Computed values

When ZnNiO2 in C2/m, monoclinic is calculated with DFT-PBE (remark: not the ground state; doubtful: it includes the strain energy of another functional's geometry), the energy of formation is -1.03 eV per atom.
When ordered InTe0.25Se0.5S0.25 in P3m1, trigonal is calculated with PET-MAD-S 1.6+D3(BJ) (machine-learned potential), the bulk modulus is 28 GPa.